Calculated properties

With DFT-PBEsol, we obtain for CdMg2HgSTe3 (space group Pmm2, No. 25) (remark: doubtful: it includes the strain energy of another functional's geometry) a mixing enthalpy with respect to Pmm2 CdHg3STe3 and Pmm2 CdMg3STe3 of 21.16 meV atom⁻¹.